According to rVV10, CdI6Pb2 in P-31m (pressure: 1.5 GPa) has a volume of 38.3 Å³ per atom.
According to MACE-MPA-0 (machine-learned potential), Au3BiInSn in R3 has a lowest optical phonon at the zone centre (negative if imaginary) of 25.66 cm⁻¹.
At the vdW-DF2 level, Ca3In2O6 in I4/mmm shows an energy of formation of -2.43 eV per atom.
At the MACE-MPA-0 (machine-learned potential) level, AgAuCs4Cu2 in Pmm2 shows a volume of 43.1 Å³ per atom.
According to SevenNet-l3i5 (machine-learned potential), BaCdAu2Zn in F222 has a bulk modulus of 47 GPa.
At the MACE-MPA-0 (machine-learned potential) level, In4P3Sb in P3m1 shows an energy of formation of -0.17 eV per atom.
According to DFT (PBEsol), Ag2BiGaTe4 in I-4 has a hole mass (harmonic mean over directions) of 0.462 m_e, an elastic constant C11 of 51.93 GPa, an elastic constant C12 of 38.76 GPa, an elastic constant C13 of 39.51 GPa and an elastic constant C33 of 54.18 GPa.
At the PET-OMat-S (machine-learned potential) level, Co4NiPtGa6 in I4/mmm (at 15 GPa) (remark: without LO-TO splitting) shows a top optical phonon of 315 cm⁻¹.